Calculated properties

* GaGe2Te in P-3m1: r2SCAN meta-GGA formation enthalpy -0.22 eV per atom
* MnOF in #59: HSE06 hybrid DFT computed VBM–CBM gap 1.13 eV
* Y2Ni2O5 in #11: r²SCAN+U crystallographic density Dx 5.60 g cm⁻³, formation energy with respect to competing phases 72 meV atom⁻¹
* SrCoO2F in #2: r²SCAN+U crystallographic density Dx 5.09 g cm⁻³, formation energy with respect to competing phases 53 meV atom⁻¹
* CaMn2F6 in #164, start: HSE06: spin-polarised G₀W₀@HSE06 (with r²SCAN+U's spin-orbit coupling added) fundamental gap from one-shot GW on top of HSE06 including spin–orbit effects 8.22 eV, splitting between majority- and minority-spin CBMs (HSE06-based G0W0, SOC included) 0.00 eV, offset of the lowest unoccupied d level above the conduction band edge from HSE06-based G₀W₀ including spin-orbit coupling 2.38 eV
* LaAu2InO4 in #19: r2SCAN meta-GGA volume 16.4 Å³/atom
* V2O5 in C2/m: r²SCAN+rVV10 incompressibility 78 GPa [experiment: V2O5 (Pmmn): bulk modulus = 50 GPa]
* ordered Li2SrFeAlAs2.75P0.25 in #35: r2SCAN meta-GGA formation enthalpy -0.81 eV per atom